BEEF-vdW run on antifluorite K2IrBr6, (111) surface plane, film 17.6 angstroms in thickness finished: electronic density of states near the Fermi level (within about 0.2 eV) = 1.004 states/eV per atom
vdW-DF run on orthorhombic NbRuAu (Cmcm), (100) surface plane, film 6.1 angstroms in thickness finished: electronic density of states near the Fermi level (within about 0.2 eV) = 0.879 states/eV per atom